| Crystal | Space group | System | Functional | Remark | Result |
|---|---|---|---|---|---|
| Ca₂Ag₄Zn₃Al | C222 | Li_Zn (8-fold site), 1 out of 9 | r2SCAN meta-GGA | - | substitution energy -0.05 eV |
| RbScTe₂ | P6₃/mmc | (112̄0) face, thickness t = 6.4 Å | GAM | - | electron affinity 3.07 eV |
| CaGa₃Al | I4mm | (100) face, thickness t = 8.6 Å | HSE06 hybrid DFT | - | work function 4.01 eV |
| VRu₃Si₂ | P4/mmm | (110) face, thickness t = 8.2 Å | DFT (PBEsol) | - | work function 4.75 eV |
| Ti₂HgBr₄ | C2/m | - | PET-OMat-S (machine-learned potential) | doubtful: it relaxed to a cell whose proportions differ from the given one's by over 8% | energy of formation -1.09 eV per atom |
| RuSn₄ | Ccce | (110) face, thickness t = 11.0 Å | DFT (PBEsol) | - | density of states within about 0.2 eV of the Fermi level 0.560 states/eV per atom |
| Ir₈SiO₁₅ | R3 | close dopant pair | SG4 | doubtful: it includes the strain energy of another functional's geometry | interaction energy of the pair (negative for attraction) 1.819 eV |
| Pb₃S₂Se | C2/c | - | r2SCAN+rVV10 | doubtful: it includes the strain energy of another functional's geometry | energy of formation -0.72 eV per atom |